We ran PBEsol, harmonic on spinel Co₂VO₄ and found that its softest optical mode frequency at q = 0 in GGA-PBEsol (negative if unstable) is 122 1/cm, its GGA-PBEsol frequency of the top Gamma-point phonon excluding the LO shift is 674 1/cm, its PBEsol frequency of the softest cell-doubling mode (negative values denote imaginary modes) is 55 1/cm, its largest imaginary phonon frequency from PBEsol (shown as negative, 0 if none) is 0 1/cm, its ω_max (PBEsol phonons) is 705 1/cm and its ⟨ω_ph⟩ from PBEsol is 320 1/cm.